Relaxed structures from a DFT study of a free-standing (001) film of 4 cation layers cut from β (C2/m) Ga2O3; indexed on a 12.2 × 3.0 × 5.8 Å cell, bare

They can include metastable forms, forms that only their symmetry keeps from distorting, and reference structures, such as a clean host or a free molecule. Many lattices were held, and may come from another functional. Learned potentials proposed many of the starting structures, and made any amorphous part.

A film (8 Ga and 12 O atoms), relaxed in r2SCAN+rVV10:
20
Lattice="3.0421 0 0 1.521 6.1232 0 0 0 24.7" pbc="T T F"
O 2.28 3.005 6.993
O 0.759 0.173 7.358
Ga 2.28 1.291 7.547
Ga 2.281 4.441 8.095
O 3.802 4.521 9.183
O 2.283 1.565 9.43
Ga 0.762 1.523 10.45
Ga 3.804 4.803 11.16
O 2.283 5.918 11.16
O 0.763 2.962 11.544
O 3.801 4.75 13.156
O 2.282 1.793 13.54
Ga 0.761 2.909 13.54
Ga 2.28 0.066 14.25
O 0.759 0.022 15.27
O 3.803 3.188 15.517
Ga 2.282 3.267 16.605
Ga 0.759 0.295 17.153
O 2.281 1.413 17.342
O 2.287 4.704 17.707
